Ag₂SrBaO₈ [#1] (using the BaSrCu₂O₈ cell parameters) was studied in evGW0@PBEsol, where its calculated band-gap energy equals 2.08 eV.
C6H16Cu2N2O12 [P-1] (at 0.5 GPa) was studied in DD-RSH-CAM, where its calculated band-gap energy equals 1.45 eV.
Within HSE06, Pb4SSeTe2 [Imma] is found to have a calculated band-gap energy of 0.99 eV.
Within HSE06, rhombohedral perovskite GaLaO₃ (at p = 3 GPa) is found to have a calculated band-gap energy of 5.68 eV. In experiments on GaLaO3 (orthorhombic perovskite, Pnma) at ambient pressure, the band gap is 4.4 eV.
C9H5N [P-1] (at 2 GPa) was studied in LDA, where its calculated band-gap energy equals 2.71 eV.
Within r²SCAN, Pd₂PtFeMn₂ [#99] (remark: not the ground state) is found to have a calculated band-gap energy of 0.00 eV.
GaBN₂ [#187] (at p = 3 GPa) was studied in DSH, where its calculated band-gap energy equals 3.20 eV.
Within r²SCAN, Co₂RhIrZr₄ [#38] is found to have a calculated band-gap energy of 0.00 eV.